Computed values

1. Nb2S3Te, sheet, -1.6% uniaxial strain along a shortest lattice vector: DFT-PBEsol density of states within about 0.2 eV of the Fermi energy 0.762 states/eV per atom, E_strained − E_unstrained 2.112 meV/atom, 2D uniaxial stress σ (positive in tension) -1.274 N/m